With DFT (PBEsol), we obtain for the (100) facet of Nb8Mn intermetallic in #139 (19.3 Å thick film) a surface energy per unit area of 2.59 J/m^2.

Calculations on Zr substituting for Sc in Y5Sc4In4 in P-1 (1 in 8) with PET-OMAD-S (machine-learned potential) yield a substitutional energy of 0.29 eV.

With PBEsol+U, we obtain for the (001) facet of calcium cobalt fluoride (CaCoF4) in #88 (10.9 Å thick film) a maximum local spin moment of 2.736 Bohr magnetons.

Calculations on the (010) facet of SrMgAgAl2 intermetallic in #44 (6.8 Å thick film) with hybrid DFT (HSE06) yield an E_vac − E_F of 3.52 eV.

Calculations on Ir_{Si} in thortveitite-type scandium disilicate (substitution level 1/8) with DFT (PBEsol) yield a substitutional energy of 8.82 eV.

With DFT (PBEsol), we obtain for the (100) surface of In4AlPSb4 in Imm2 (8.9 Å film) an electron affinity of 3.93 eV.

With SCAN+rVV10, we obtain for an isolated sheet of SnGeSb4Te8 in #6 (1-layer) (remark: doubtful) an electron affinity of 5.07 eV.

With PET-OMAD-S (machine-learned potential), we obtain for Li2CdSiTe3Se in Cm an average volume per atom of 27.9 Å³/atom.

With r2SCAN+SOC, we obtain for Zr_{In}^0 (site 1 of 2) in ordered Zr3In0.75Ga0.25 in #123 (supercell of 32 atoms) a D(E) averaged from about 0.4 eV below to about 0.4 eV above E_F of 0.951 states/eV per atom.

Calculations on Sr2CaRuO6 in Fm-3m with SevenNet-0 (machine-learned potential) (remark: not the ground state) yield an average volume per atom of 14.2 Å³/atom.

With DFT (PBEsol), we obtain for V_{Ni}^0 (site 1 of 2) in TaNi6Zn intermetallic in #187 (24-atom supercell, elemental reference states) an E_form of 1.70 eV.

Calculations on the (001) surface of TaIr in Pmma (9.6 Å film) with DFT (r2SCAN) yield a D(E) averaged from about 0.4 eV below to about 0.4 eV above E_F of 0.791 states/eV per atom.

Calculations on Cu_{Zn} (4-fold site) in lanthanum zinc nitride (LaZn3N3) in #194 (substitution level 1/18) with DFT (PBEsol) yield a substitutional energy of 1.47 eV.

With hybrid DFT (HSE06), we obtain for V_{Mo}^0 in ordered Ta3W0.5Mo0.5 in #139 (supercell of 32 atoms) a D(E) averaged from about 0.4 eV below to about 0.4 eV above E_F of 0.875 states/eV per atom.

Calculations on calcium lanthanum indium selenide (Ca2LaInSe4) in #10 with DFT (r2SCAN) yield a G_VRH of 24.00 GPa, an E_Hill of 61.32 GPa, a Hill-averaged Poisson ratio of 0.278, a polycrystalline longitudinal sound velocity of 4.070 km/s, a transverse acoustic velocity v_T in polycrystalline form of 2.257 km/s and a Debye temperature derived from elastic moduli of 244.7 K.

Calculations on NbPtS3Se in Pm with rVV10 yield a D(E) averaged from about 0.4 eV below to about 0.4 eV above E_F of 0.427 states/eV per atom, a G_VRH of 29.40 GPa, an E_Hill of 73.82 GPa and a Hill-averaged Poisson ratio of 0.256.